{"compound": "freestanding (100)-oriented HfO2 thin film 6 cation layers thick, cut from the ferroelectric orthorhombic Pca2_1 phase", "system": "25 Å² surface cell with 1 × (3 O removed, 2 N substituted in) on each side, polar along [001]", "method": "LDA on r2SCAN+rVV10 geometries", "remark": "not checked against measurements", "specific surface energy (mean of both faces, relative to the crystal and free NH3 and H2O at 0 K) [J/m^2]": 5.6, "energy with respect to the bulk monoclinic (P21/c) phase and isolated NH3 and H2O molecules at 0 K [meV per cation]": 1526.6, "E(parent bulk) − E(monoclinic P21/c bulk) [meV per cation]": 48.6, "reaction energy ΔE of the bare slab with NH3, giving off H2O, per 3 O removed and 2 N incorporated (ΔE < 0 favourable) [eV]": 5.853, "absolute electrostatic potential energy difference between the vacuum regions on either side of the slab [eV]": 0.01}
{"compound": "a-InGaZnO4 (cooling rate 3 K/ps)", "system": "Ga atom (bonded to 4 O; 3.41 Å from the defect) at interstitial H (charge -1; as H on metal; nearest metals Ga at 1.6 Å, Zn at 2.0 Å, Zn at 2.4 Å, Ga at 3.1 Å and Zn at 3.1 Å)", "method": "r2SCAN", "remark": "such values missed their lab check; a learned potential made the glass; usually not the lowest form at this charge", "⁷¹Ga quadrupole coupling constant (C_Q) [MHz]": -14.0, "asymmetry parameter η of the electric field gradient tensor": 0.71}
{"compound": "amorphous SiO2 with 4.1 OH per nm²", "system": "etch step (*O)3Si(OH) + H2O(g) → (*O)2Si(OH)2 + *OH (H2O breaking the Si-O back bond, with a neighbouring group of the surface as the proton's relay), at the Si that starts bonded to O at 1.59, O at 1.62, O at 1.64 and O at 1.65 Å, whose 1.65 Å bond breaks, 1.45 nm² cell", "method": "HSE06-D3(BJ)//r2SCAN+rVV10 with a ωB97M-V cluster correction", "remark": "r2SCAN+rVV10 missed its lab check on barriers; a higher saddle may lie on the way; one patch of a glass that a learned potential made; one site of one small amorphous model; the surface is metastable, as it has a lower form", "activation barrier relative to the adsorbed reactants [eV]": 1.65, "barrier height relative to the separated reactants [eV]": 1.01, "activation energy of the reverse reaction [eV]": 1.71}
{"compound": "ferroelectric orthorhombic (Pca2_1) Hf0.5Zr0.5O2(111) sandwiched between short-circuited Ir(111) electrodes", "system": "cation-ordered monodomain film of 6 cation layers, fcc Ir electrodes strained to the film lattice, sharp interfaces, P relative to cubic fluorite, layer index increasing along P", "method": "r2SCAN+rVV10", "remark": "not checked against measurements", "layer-projected DOS at the Fermi energy, cation layer 1 [per eV per cation]": 0.053, "layer-projected DOS at the Fermi energy, cation layer 2 [per eV per cation]": 0.0031, "layer-projected DOS at the Fermi energy, cation layer 3 [per eV per cation]": 0.00018, "layer-projected DOS at the Fermi energy, cation layer 4 [per eV per cation]": 0.00021, "layer-projected DOS at the Fermi energy, cation layer 5 [per eV per cation]": 0.0041, "layer-projected DOS at the Fermi energy, cation layer 6 [per eV per cation]": 0.074}
{"compound": "clean Si0.25Ge0.75(001)-2×1", "system": "band of the antisymmetric Si-H stretch of SiH3 bonded to Si (one mode per cell) at the reacting site after the step SiH4(g) → SiH3* + H* (at the two atoms of one dimer (bare Si and bare Si)), lateral cell size 2.5 nm²", "method": "r2SCAN+rVV10", "remark": "the product may have lower forms", "band position (harmonic approximation) [cm^-1]": 2211, "Morse-corrected vibrational frequency [cm^-1]": 2134, "harmonic frequency of the deuterated isotopologue (D replacing H) [cm^-1]": 1598}
{"compound": "YAl3N4", "space_group": "Cm", "system": "interstitial Mo, an ordered alloy", "method": "r2SCAN", "remark": "this charge state isn't settled", "nearest-neighbor Mo-N distance (charge state +6) [Å]": 1.83, "nearest-neighbor Mo-N distance (charge state +4) [Å]": 1.86, "nearest-neighbor Mo-N distance (charge state +3) [Å]": 2.18, "nearest-neighbor Mo-N distance (charge state +2) [Å]": 2.25, "nearest-neighbor Mo-N distance (charge state +1) [Å]": 2.34, "nearest-neighbor Mo-N distance (charge state -1) [Å]": 1.90}
{"compound": "amorphous Ga-Zn oxide (Ga:Zn = 5:1)", "system": "Ga atom (neighbours O at 1.84, 1.86, 1.87 and 1.95 Å; nearest metal Ga at 2.96 Å; 3.73 Å from the defect) at an O vacancy (charge +1; the missing O was bonded to 3 Ga; nearest metals Ga at 1.7 Å, Ga at 1.8 Å, Ga at 2.3 Å, Ga at 3.4 Å and Ga at 3.4 Å)", "method": "r2SCAN", "remark": "a learned potential made the glass; this form is never the stable one in HSE06", "s contribution to the local spin moment in the PAW sphere [electrons]": 0.002, "np↑ − np↓ within the atomic PAW sphere [electrons]": 0.002, "local d spin magnetization in the PAW sphere [electrons]": 0.001}
{"compound": "hexagonal NbSi2", "space_group": "P6222, hexagonal", "system": "Si antisite on the Nb site", "method": "RPBE + dilute-defect thermodynamics", "remark": "not checked against measurements", "apparent defect formation energy at 300 °C, stoichiometric composition [eV]": 3.08, "apparent activation energy of defect formation at 300 °C for a 0.2 at.% Nb excess [eV]": 6.34, "apparent activation energy of defect formation at 300 °C for a 0.2 at.% Si excess [eV]": -0.01}